First-principles data

crystal & symmetry & system & method & ΔE$_{sub}$ [eV] \\
\hline
V$_{3}$Pd$_{4}$ & Cmmm, #65 & point defect Pt$_{Pd}$ (15-fold site), substitution level 1/16 & DFT (r2SCAN) & -0.49 \\